Simulation summary

gas-phase reaction Sn(NHMe)4 → SnH(NHMe)3 + HN=CH2 / CCSD(T)//PBE0-D3(BJ) (remark: not checked against measurements) / ΔH_298K for the reaction 108.8 kJ/mol
ordered PtCd0.5Zn0.5 [P4/mmm, No. 123], single-crystalline, (111) top surface, in-plane current with I ⟂ [1-10], specularity parameter p = 0 at all surfaces / r²SCAN + a Boltzmann size-effect model (remark: not checked against measurements; its bulk resistivity comes from a calculation that missed its lab check) / resistivity of a 5 nm wide square wire at 295 K 21.3 μΩ cm / resistivity of a 10 nm wide square wire at 295 K 12.1 μΩ cm / resistivity of a 20 nm wide square wire at 295 K 7.45 μΩ cm
gaseous La(tBu)Cl2, name: (tert-butyl)dichlorolanthanum / PBE0-D3(BJ)//ωB97X-D3(BJ) (remark: not checked against measurements) / vertical IP 7.65 eV / adiabatic IE with rearrangement upon ionization 6.82 eV / vertical first electron affinity 0.98 eV / adiabatic electron affinity (EA_a) 1.06 eV / vertical electron detachment energy of the anion 1.16 eV
rhombohedral yttrium oxyfluoride [R-3m, No. 166], Ti_i defect / HSE06 (remark: a lower state may be missing; a charge may not be stable; this method missed its lab check on levels) / PL band width W(300 K) for electron capture by the +3 state 0.71 eV
amorphous SiO2 with 4.1 OH/nm², reaction [C4H10O2Si]H* + Hf(NMe2)4 → [C4H10O2Si]Hf(NMe2)3* + HNMe2 (Hf(NMe2)4 = tetrakis(dimethylamido)hafnium) at a full inhibitor layer of butyltrihydroxysilane (bound by Si(nBu)(OH)3 + H* → SiC4H11O2* + H2O; 2.8 per nm²), at a gas pressure of 10 Pa, in a 1.45 nm² simulation cell / transition-state theory on ωB97M-V//r²SCAN+rVV10 (remark: not checked against measurements; an upper limit; one patch of a glass that a learned potential made; the slab has a lower form; with estimated vibrations) / log10 of the net rate per site in s⁻¹ at 150 °C, ignoring competing reactions 4.1 / log10 of the net rate per site in s⁻¹ at 250 °C, ignoring competing reactions 4.1 / log10 of the net rate per site in s⁻¹ at 350 °C, ignoring competing reactions 4.0
amorphous Ga-Zn mixed oxide with a molar Ga-to-Zn ratio of 2:1, Zn atom (bonded to 5 O; 3.58 Å from the defect) at an O vacancy holding one H (charge +1; as H on metal; the missing O was bonded to 3 Ga; nearest metals Ga at 1.9 Å, Ga at 2.4 Å, Ga at 2.6 Å, Ga at 3.0 Å and Zn at 3.3 Å) / HSE06 on r²SCAN geometries (remark: such values missed their lab check; a learned potential made the glass; includes a lasting rearrangement of the glass) / zinc-67 quadrupolar coupling C_Q 29.3 MHz
thermal atomic layer deposition of PtSi from sequential Pt(CH2CHCH2)2 and SiH4 pulses on the silicon-terminated PtSi(011) surface (lattice parameters b < a < c), doses: 10 Pa for 2 s then 100 Pa for 10 s, with 5 s purges / a mean-field microkinetic model on rev-vdW-DF2 (worse than guessing on published processes) (remark: this model missed its lab check; growth from the precursor alone may be false; the model has no sink for the precursor's carbon, so any that stays limits growth; saturation is unsure, as dense layers rebuild the surface; self-limited growth, with solid SiC favoured) / net per-cycle Pt growth at 200 °C 1.4 atoms/nm² / net per-cycle Si growth at 200 °C 1.4 atoms/nm²
Al(acac)Cl adsorbed on Al/Sc-terminated Al3Sc(111), acac: acetylacetonate / optB88-vdW//rev-vdW-DF2 (remark: the same calculation in rev-vdW-DF2 missed its lab check; some starts fell apart, so it may be short-lived) / formation energy relative to Al(s), CH4(g), H2O(g), HCl(g) and H2(g) 0.75 eV